We ran BEEF-vdW on a neutral Mo vacancy (site 1 of 2) in Mo2Ru3Co3 (space group Amm2) (32-atom cell, from the pure elements) (remark: doubtful: it includes the strain energy of another functional's geometry) and found that its formation energy is 3.06 eV.

When a neutral Ga-on-C antisite in TiMo2GaC2 (space group P63/mmc) (48-atom cell, from the pure elements) is calculated with r²SCAN-L (remark: doubtful: it includes the strain energy of another functional's geometry), the formation energy is 4.52 eV.

When a neutral Ir-on-Ta antisite in Ta2Ir2Au (space group P4/mbm) (30-atom cell, from the pure elements) is calculated with HSE06 (remark: doubtful: it includes the strain energy of another functional's geometry), the formation energy is 1.33 eV.

When a neutral vacancy on the indium sublattice (V_In) (site 2 of 4) in In₆P₂As₃Sb (space group Pmm2) (24-atom simulation cell, with respect to the elemental phases) is calculated with PET-OMAD-S (machine-learned potential), the formation energy is 3.66 eV.

We ran PET-OMAD-S (machine-learned potential) on a neutral vacancy on the silicon sublattice (V_Si) (3-fold site) in PtLaSi₂ (space group Cmcm) (32-atom simulation cell, with respect to the elemental phases) and found that its formation energy is 1.18 eV.

We ran HSE06 on a neutral boron interstitial defect (Bᵢ) in ZnV₈ (space group I4/mmm) (Zn-rich environment, 27 atoms per supercell) (remark: doubtful: it includes the strain energy of another functional's geometry) and found that its formation energy is 0.61 eV.

When neutral chromium on the niobium site (Cr_Nb) in Cr₃Nb₂Si (space group P6₃/mmc) (36-atom simulation cell, with respect to the elemental phases) is calculated with vdW-DF-C09 (remark: doubtful: it includes the strain energy of another functional's geometry), the formation energy is 1.50 eV.

When a neutral Al-on-Nb antisite in TiNb2Mo4Al (space group R-3m) (32-atom cell, from the pure elements) is calculated with LDA (remark: doubtful: it includes the strain energy of another functional's geometry), the formation energy is 0.17 eV.